Computed values

Al1 La2 Si2 in No. 63 by r2SCAN meta-GGA => cell volume per atom 24.4 A^3/atom
cubic BaSnO3 in Pm-3m by r2SCAN meta-GGA => mass density 7.16 g cm⁻³, energy relative to competing phases -36 meV/atom, cohesive energy (E_coh) 5.23 eV/atom; vs experimental value: density = 7.23 g/cm³ (calculated from lattice parameter)